{"formula": "SiFI2* dissociation to SiFI* + I* on the NiSi(111) surface exposing both Ni and Si", "xc": "optB88-vdW//rev-vdW-DF2", "remark": "not checked against measurements; the surface itself rearranges; an adsorbate has partly split", "reaction energy for separately adsorbed reactants and products [eV]": -0.61}
{"formula": "one chlorine atom introduced into the amorphous Ti37Al27C36 structure", "case": "in one cell, at the highest saddle of the easiest endless path, with nearby atoms Al 2.13, Al 2.28, Ti 2.35 Å away, without zero-point energy", "xc": "RPBE on rescaled r2SCAN geometries", "remark": "not checked against measurements; for H in metallic glasses such barriers are mostly above the measured ones; a learned potential made the glass", "permeation activation energy E_P per atom with respect to Cl2 gas [eV]": 2.02, "activation energy for diffusion [eV]": 2.52}
{"formula": "nickel copper antimonide Ni2CuSb", "sg": "Fm-3m", "case": "r2SCAN structure", "xc": "r2SCAN + Boltzmann transport with a constant mean free path", "remark": "this method missed its lab check; the lattice has imaginary phonons at 295 K in one or more functionals", "initial slope dρ_H/dB of the ordinary Hall resistivity at 295 K (negative if electron-like) [×10⁻¹⁰ m³/C]": 0.563}
{"formula": "gaseous RuO3", "case": "name: ruthenium trioxide", "xc": "ωB97M-V without VV10//ωB97X-D3(BJ)", "permanent dipole moment (PDM) [D]": 0.00, "mean static electronic polarizability ⟨α⟩ [Å3]": 6.50}